With DFT (PBEsol), we obtain for a free-standing 2D crystal of ordered PbSe₀.₅S₀.₅ (remark: doubtful: the cell and its end members may not have kept one structure) a mixing energy relative to isostructural PbSe and PbS sheets of 10.26 meV per atom.